Calculated properties

orthorhombic TaNbO5 [Pnma, no. 62] / HSE06, of the electrons alone, at long wavelengths / Δn 0.032 / optical index n 1.930
tetragonal Fe4AlSi3 [P4/mmm, no. 123] / r2SCAN / calculated density 6.69 g/cm³ / energy above the convex hull of competing phases 1 meV atom⁻¹ / crystal binding energy relative to isolated atoms 4.83 eV atom⁻¹ / total density of states (TDOS) at EF 0.26 per eV per atom
triclinic Sr4SnN4 [P-1, no. 2] / derived from AMSET without the carriers' screening of phonons (r2SCAN's bands fitted to HSE06's, with spin-orbit coupling), and from the phonons' Boltzmann equation (r2SCAN+U) / figure of merit zT at 600 K and optimal hole doping, with κl scaled from its 300 K value 0.1084
ZnMn2O4 [I41/amd], (001) surface / r2SCAN (remark: may be polar) / E_surf 1.10 J/m²
rhombohedral Bi8Te3 [R-3m, no. 166] / r2SCAN / net magnetization 0.00 μB/atom
monoclinic Ho2MgGeO6 [P2_1/c, no. 14] / r2SCAN (remark: 4f levels left out) / calculated band gap 5.66 eV
monoclinic Sr3Zn2Bi4 [C2/m, no. 12] / r2SCAN, from the optical spectrum / ħω_p (Drude) 1.98 eV
monoclinic Sr3Ga2As4 [C2/c, no. 15], temperature: 600, carriers: holes, doping: 19 / phonons at Γ and the response to a field (r2SCAN+rVV10) / DC dielectric constant specified in the AMSET settings 17.0 / effective polar phonon frequency in energy units 22 meV
huntite-type gadolinium gallium borate / r2SCAN / formation energy -2.58 eV atom⁻¹
γ-calcium orthogermanate / HSE06 / calculated band gap 5.48 eV
monoclinic Mg5CdO6 [C2/m, no. 12] / r2SCAN / elastic shear modulus 108 GPa / Young modulus 265 GPa
C15 ZrCo2 / r2SCAN / bulk modulus B 165 GPa [observed: bulk modulus = 153 GPa]
Zr4C3O [Cmmm] / r2SCAN / calculated density 6.75 g/cm³ / energy above the convex hull of competing phases 6 meV atom⁻¹ / crystal binding energy relative to isolated atoms 7.58 eV atom⁻¹ / total density of states (TDOS) at EF 0.22 per eV per atom
orthorhombic trinickel boride (Ni3B) [Pnma, no. 62] / r2SCAN / calculated density 8.48 g/cm³ / energy above the convex hull of competing phases -13 meV atom⁻¹ / crystal binding energy relative to isolated atoms 5.28 eV atom⁻¹ / total density of states (TDOS) at EF 0.65 per eV per atom [observed: density = 8.19 g/cm³ (X-ray)]
tetragonal BaZnPF [P4/nmm, no. 129] / Boltzmann equation in r2SCAN / fractional contribution of intermode tunnelling to κph at T = 300 K from the phonon Boltzmann equation in r2SCAN 3.44 % / ratio of maximum to minimum directional lattice thermal conductivity at 300 K from the Boltzmann transport equation with the r2SCAN functional 1.41 / lowest directional κL at 300 K (r2SCAN, phonon BTE) 3.76 W/m·K / ⟨Γ/ω⟩ (phonon BTE, r2SCAN, 300 K) 2.51 % / orientationally averaged κ_lat at 300 K from r2SCAN 4.8 W/m·K
Cu2In2Se3S [C2] / r2SCAN / elastic shear modulus 24 GPa / Young modulus 65 GPa